DFT results

- amorphous SiO2 with 4.1 OH/nm², band of the antisymmetric Si-O stretch of O bonded to two Si (one mode per cell) at the reacting site before the step O-SiHCl2* + H2O → O-SiHCl(OH)* + HCl (earlier: SiHCl3 binds at O-H and loses Cl as HCl), 1.5 nm² cell: PBEsol (remark: not checked against measurements; one small patch, and a learned potential made the glass) infrared intensity I⊥ (per cell, field perpendicular to the surface plane) 250 km/mol
- Si(111), with one H on each top Si atom, band of the bend of SiH bonded to three Si (mixed with the symmetric Si-C stretch of CH3 bonded to Si; 9 modes per cell) at the reacting site after the step Si-H* + SiMe3(NMe2) → Si-SiMe3* + HNMe2, 1.2 nm² cell: PBEsol (remark: not checked against measurements; the product may have lower forms; rough, from few k-points) in-plane IR intensity per cell (x + y) 2400 km/mol